MACE-MPA-0 (machine-learned potential) gives tetragonal Na2SnBi5 (I4/mmm, #139) (remark: doubtful: the cell and its end members may not have kept one structure) an energy of mixing from NaSn3 and NaBi3 in the Pm-3m structure of 1.257 meV/atom.